DFT results

PdCo3Ge2Si2 (Pm); PBEsol; volumetric mass density 7.848 g/cm^3; average nearest-neighbor distance ⟨dNN⟩ 2.303 Å; a-axis length 5.310 Å; b-axis lattice constant 3.189 Å; cell parameter along the c axis 6.056 Å; conventional unit-cell parameter β 90.83 degrees
PbZnO2 (P21/m); rVV10; volumetric mass density 7.344 g/cm^3; average nearest-neighbor distance ⟨dNN⟩ 2.055 Å; a-axis length 5.340 Å; b-axis lattice constant 3.677 Å; cell parameter along the c axis 7.095 Å; conventional unit-cell parameter β 98.57 degrees
Li5PO (F-43m); PBEsol; volumetric mass density 1.352 g/cm^3; average nearest-neighbor distance ⟨dNN⟩ 2.049 Å; a-axis length 7.376 Å; average of the 16 shortest interatomic distances from the P site 3.086 Å
CdMgS2 (P3m1); PBE; volumetric mass density 3.395 g/cm^3; average nearest-neighbor distance ⟨dNN⟩ 2.494 Å; a-axis length 4.123 Å; cell parameter along the c axis 6.674 Å; average of the 4 shortest interatomic distances from the Mg site 2.483 Å